Calculated properties

Compound	Symmetry	Case	Method	Remark	Result
reactant complex of the gas-phase oxidative addition Cu(acac) + N2H4 → Cu(acac)(NH2)2	-	singlet; acac: acetylacetonate	ωB97X-D3(BJ)	-	entropy at 298 K and 1 bar relative to the separated reactants -150.5 J/(mol K); total Hirshfeld charge on the first reactant's atoms -0.14 e
4H-silicon carbide	-	Ga_Si-Vac_C complex, most stable configuration of each charge state	HSE06	not checked against measurements	change in formation energy at a hydrostatic volume change of -1.5% (charge 0) 36 meV; change in formation energy at a hydrostatic volume change of +1.5% (charge 0) -47 meV; change in formation energy at -2% biaxial strain in the (001) plane (charge 0) -207 meV; change in formation energy at +2% biaxial strain in the (001) plane (charge 0) 30 meV; change in formation energy at -1% strain under uniaxial stress along [100] in the most favourable orientation (charge 0) -53 meV; change in formation energy at +1% strain under uniaxial stress along [100] in the most favourable orientation (charge 0) 1 meV
anatase titanium dioxide	-	Co_Ti defect, charge -2, spin 3/2, about C2 symmetry, nucleus: Ti with 6 O at 1.83 to 2.00 Å, 3.76 Å from the atom with the most spin, mean of 2 alike	PBEsol on HSE06 geometries	another electronic state than HSE06's	net spin on the atom (in its Voronoi cell) 0.017 electrons
a shorted capacitor of wurtzite Zn0.67Mg0.33O (0001) between Zr(0001) electrodes	-	8 cation planes thick, ordered alloy with zigzag chains of the rarer cation, hcp Zr strained to fit the film, single domain	r²SCAN+rVV10	not checked against measurements	lower principal strain of the electrode to fit the film (positive if tensile) 0.1 %; higher principal strain of the electrode to fit the film (positive if tensile) 0.1 %
anion-doped polar o-ZrO₂ with 1.56% of the anion sites occupied by C and 1.56% of the O sites vacant as charge compensation	-	Zr₃₂CO₆₂ periodic cell, no epitaxial constraint, relaxed lattice	r²SCAN+rVV10	not checked against measurements	calculated band gap (counting any defect levels) 2.85 eV
tetragonal strontium titanate	-	Hg_Ti defect, overall spin moment 1 μB when the defect charge is -1, 0 μB when it is -2	r2SCAN	one charge is never the lowest (negative U); depends on the cell's size; may include a distortion of the host itself; such energies were too low in their lab check	vertical emission energy if radiative (electron capture at charge -1) 0.79 eV; vertical photoionization energy (hole release from charge -1) 1.52 eV
alpha-Al2O3	R-3c	Mn on Al's site, charge 0, spin 2, about C1 symmetry, nucleus: O with 3 Al at 1.83 to 1.94 Å and 1 Mn at 1.96 Å, 1.96 Å from the atom with the most spin	HSE06	-	principal ¹⁷O hyperfine value (smallest in size) -7.35 MHz; principal ¹⁷O hyperfine value (middle in size) -8.29 MHz; principal ¹⁷O hyperfine value (largest in size) -11.0 MHz; core-polarization part of the isotropic ¹⁷O hyperfine coupling 1.60 MHz
monoclinic HfO2	P21/c	La on Hf's site next to W on Hf's site, charge +2, spin 1/2, about C1 symmetry, nucleus: W with 7 O at 1.83 to 2.23 Å, part of the defect, 4.6 Å from the atom with the most spin	PBEsol on HSE06 geometries	-	net spin on the atom (in its Voronoi cell) 0.000 electrons